Calculated properties

K2VBr3F [Immm] by MS1 (remark: not the ground state) → largest atomic spin magnetic moment 2.673 Bohr magnetons
RuAuBi2O6 [R3] by HSE06 → largest atomic spin magnetic moment 1.692 Bohr magnetons